Simulation summary

Task: estimate the PBEsol result for a (11-20) slab of scandium diboride (ScB2) (≈8 Å thick, Sc → Zr substitution at the outermost Sc sites).
Answer: workfunction 3.86 eV

Q: What does HSE06@PBE give for a sheet of AgBiAsCl in R3m (1 layer) (remark: doubtful)?
A: The EA is 3.43 eV.

Task: estimate the LAK result for Ba2SrHf3O9 in No. 65 (remark: doubtful: it includes the strain energy of another functional's geometry).
Answer: ΔEf -3.76 eV atom⁻¹

Task: estimate the revPBE result for a Bi_Te center (site 2 of 4) in PbSn4SeTe4 in No. 42 (substitution level 1/12) (remark: doubtful: it includes the strain energy of another functional's geometry).
Answer: ΔE_sub 1.38 eV